Relaxed structures from a DFT study of the aqueous equilibrium [ScF3(H2O)3] ⇌ [ScF3(OH)(H2O)2]⁻ + H⁺

They can include metastable forms and fragments. Learned potentials proposed many of the starting structures.

A dissolved species (3 F, 5 H, 3 O and 1 Sc atoms, charge -1, singlet), relaxed in B3LYP-D4 in a continuum of water:
12
pbc="F F F"
Sc -0.828 0.202 0.374
F -2.537 0.365 -0.585
F -1.015 -1.709 0.919
F -1.468 0.965 2.073
O 0.112 -0.817 -1.497
O 0.032 1.884 -0.374
O 1.258 -0.156 1.328
H -0.235 -1.687 -1.751
H 0.133 -0.297 -2.316
H 0.976 1.986 -0.55
H 2.019 0.342 0.993
H 1.553 -1.079 1.386

A dissolved species (3 F, 3 H, 2 O and 1 Sc atoms, charge -1, singlet), relaxed in B3LYP-D4 in a continuum of water:
9
pbc="F F F"
Sc 0.434 -0.729 -0.161
F 2.131 0.016 0.459
F -0.707 -1.676 1.113
F 1.196 -2.332 -0.989
O -0.383 1.22 0.785
O -0.43 -0.068 -1.83
H -1.347 1.326 0.804
H -0.086 1.419 1.688
H -0.807 0.822 -1.87

A dissolved species (3 F, 1 H, 1 O and 1 Sc atoms, charge -1, singlet), relaxed in B3LYP-D4 in a continuum of water:
6
pbc="F F F"
Sc 0.441 0.047 0.02
F 1.632 -1.165 0.938
F 0.629 1.836 0.722
F 0.88 0.098 -1.86
O -1.392 -0.608 0.275
H -2.19 -0.208 -0.096

A dissolved species (3 F, 5 H, 3 O and 1 Sc atoms, charge -1, singlet), relaxed in B3LYP-D4 in a continuum of water:
12
pbc="F F F"
Sc -0.11 0.034 0.822
F -1.949 -0.438 0.215
F -0.643 1.167 2.334
F 1.752 0.715 0.634
O -0.495 1.829 -0.629
O 0.465 -1.135 -1.097
O 0.272 -1.597 1.938
H 1.218 -0.804 -1.611
H 0.655 -2.39 1.538
H -1.193 1.726 -1.296
H -0.244 -1.287 -1.741
H 0.272 2.181 -1.107

A dissolved species with 12 outer waters (3 F, 29 H, 15 O and 1 Sc atoms, charge -1, singlet), relaxed in B3LYP-D4 in a continuum of water:
48
pbc="F F F"
Sc 0.256 0.494 1.062
F -1.62 -0.236 1.323
F 0.313 0.925 3.003
F 1.896 1.592 0.742
O -0.818 2.417 0.551
O 0.075 0.138 -1.177
O 1.174 -1.319 1.129
H 0.555 0.794 -1.745
H 1.394 -1.717 1.996
H -1.697 2.329 0.108
H -0.849 0.08 -1.533
H -0.295 3.015 -0.041
O 1.68 -2.57 3.672
H 1.05 -2.005 4.183
H 2.556 -2.341 4.017
O -2.555 -2.212 -0.18
H -1.71 -2.719 -0.264
H -2.309 -1.51 0.467
O 1.632 1.831 -2.607
H 1.721 1.741 -3.567
H 2.48 1.494 -2.205
O 3.671 0.94 -1.098
H 3.586 -0.042 -1.022
H 3.104 1.255 -0.352
O -2.481 -0.239 -2.002
H -2.599 -1.055 -1.44
H -2.655 -0.504 -2.917
O -0.174 -0.904 4.83
H 0.059 -0.55 5.701
H -0.021 -0.159 4.195
O 0.634 3.958 -1.172
H 1.005 3.274 -1.778
H 0.08 4.522 -1.732
O 3.165 -1.746 -0.648
H 2.637 -1.995 -1.431
H 2.468 -1.594 0.052
O -0.035 -3.345 -0.211
H 0.289 -3.18 -1.118
H 0.397 -2.616 0.317
O -3.223 2.081 -0.753
H -3.052 1.275 -1.298
H -3.518 2.766 -1.37
O 1.069 -2.13 -2.529
H 0.929 -2.064 -3.485
H 0.693 -1.308 -2.142
O -3.936 1.056 1.789
H -3.097 0.548 1.741
H -3.924 1.536 0.938

A dissolved species with 12 outer waters (3 F, 33 H, 17 O and 1 Sc atoms, charge -1, singlet), relaxed in B3LYP-D4 in a continuum of water:
54
pbc="F F F"
Sc 0.864 0.203 -0.704
F 0.167 -1.167 -2.025
F 1.14 1.723 0.592
F 2.791 -0.045 -1.18
O 0.834 1.692 -2.378
O 3.548 -2.698 -1.008
O 0.865 -1.192 0.783
H 3.342 -1.742 -1.042
H 0.903 -2.107 0.466
H 0.014 1.776 -2.938
H 2.683 -3.125 -1.192
H 1.604 1.619 -2.986
O 3.115 -0.902 2.239
H 2.292 -1.038 1.688
H 3.491 -1.787 2.351
O -1.295 0.815 -0.52
H -1.412 1.782 -0.386
H -1.822 0.541 -1.311
O -3.064 -0.496 1.249
H -2.47 0.048 0.689
H -2.445 -0.871 1.914
O 2.053 0.27 4.495
H 2.513 -0.153 3.729
H 1.346 0.805 4.063
O 3.297 1.167 -3.52
H 3.3 0.531 -4.252
H 3.294 0.617 -2.704
O -1.465 1.949 -3.763
H -1.836 2.695 -3.232
H -1.951 1.154 -3.467
O -2.368 -0.5 -2.648
H -2.982 -1.056 -2.108
H -1.488 -0.931 -2.566
O 0.438 -1.853 5.148
H 1.082 -1.112 4.996
H 0.972 -2.66 5.114
O -3.886 -1.995 -0.897
H -3.646 -1.523 -0.059
H -4.85 -1.918 -0.964
O -2.246 4.074 -2.196
H -3.183 4.08 -1.946
H -1.763 3.897 -1.358
O -0.033 1.488 3.066
H -0.465 0.605 2.995
H 0.401 1.605 2.194
O -0.895 -1.165 2.794
H -0.471 -1.529 3.603
H -0.218 -1.237 2.062
O -0.865 3.475 0.151
H -0.023 3.011 0.361
H -1.244 3.728 1.007
O 0.977 -3.687 -1.662
H 0.456 -4.074 -0.943
H 0.601 -2.784 -1.794
